DFT results

InGaZnO4 (amorphous, low density, 5.24 g/cm³), O atom (bonded to 3 In; 2.66 Å from the defect) at interstitial H (charge +1; as a hydroxyl; nearest metals In at 2.6 Å, In at 2.7 Å, In at 2.7 Å, Zn at 2.7 Å and Zn at 3.6 Å) by r2SCAN meta-GGA (remark: such values missed their lab check; a learned potential made the glass) => oxygen-17 quadrupolar coupling C_Q -4.93 MHz, EFG asymmetry parameter η 0.73
a-InGaZnO (In:Ga:Zn = 3:1:2), O atom (bonded to 2 Ga and 1 Zn; to 1 In and 2 Ga without the defect; 4.00 Å from the defect) at interstitial H (charge +1; as a hydroxyl; nearest metals Zn at 2.3 Å, Zn at 2.4 Å, In at 2.6 Å, In at 2.6 Å and In at 2.8 Å) by LAK on r2SCAN geometries (remark: such values missed their lab check; a learned potential made the glass) => oxygen-17 quadrupolar coupling C_Q 3.92 MHz
a-InGaZnO (In:Ga:Zn = 1:3:2), O atom (neighbours Ga at 1.83 Å (which has 4 O), Ga at 1.84 Å (5 O), Zn at 1.98 Å (4 O); 3.17 Å from the defect) at an O vacancy holding one H (charge +1; as H on metal; the missing O was bonded to 1 In and 2 Ga; nearest metals Ga at 1.8 Å, In at 2.1 Å, Ga at 2.8 Å, Ga at 3.2 Å and Ga at 3.2 Å) by HSE06 on r2SCAN geometries (remark: such values missed their lab check; a learned potential made the glass; the sign means little, as η is near 1) => oxygen-17 quadrupolar coupling C_Q -4.10 MHz, EFG asymmetry parameter η 0.99
a-InGaZnO (In:Ga:Zn = 1:1:2), O atom (bonded to 2 In and 2 Zn at 1.92 to 2.30 Å), melt-quench model no. 6, without defects by LAK on r2SCAN geometries (remark: such values missed their lab check; a learned potential made the glass) => oxygen-17 quadrupolar coupling C_Q -2.01 MHz
a-InGaO (In:Ga = 3:1), O atom (bonded to 3 In and 1 Ga at 1.85 to 2.22 Å), melt-quench model no. 3, without defects by LAK on r2SCAN geometries (remark: such values missed their lab check; a learned potential made the glass) => oxygen-17 quadrupolar coupling C_Q 1.83 MHz
a-InGaZnO (In:Ga:Zn = 2:2:1), O atom (bonded to 1 In, 1 Ga and 1 Zn at 1.87 to 2.02 Å), melt-quench model no. 4, without defects by LAK on r2SCAN geometries (remark: such values missed their lab check; a learned potential made the glass) => oxygen-17 quadrupolar coupling C_Q 5.13 MHz
a-InGaZnO (In:Ga:Zn = 4:1:1), O atom (bonded to 3 In at 2.05 to 2.07 Å), melt-quench model no. 4, without defects by HSE06 on r2SCAN geometries (remark: such values missed their lab check; a learned potential made the glass) => oxygen-17 quadrupolar coupling C_Q 6.32 MHz
a-InZnO (In:Zn = 2:1), O atom (bonded to 3 In; 3.13 Å from the defect) at an O vacancy holding two H (charge 0; as two H on metals; the missing O was bonded to 4 In; nearest metals In at 2.1 Å, In at 2.2 Å, In at 2.7 Å, In at 3.0 Å and In at 3.5 Å) by LAK on r2SCAN geometries (remark: such values missed their lab check; a learned potential made the glass; the structure isn't a minimum in HSE06) => oxygen-17 quadrupolar coupling C_Q 5.09 MHz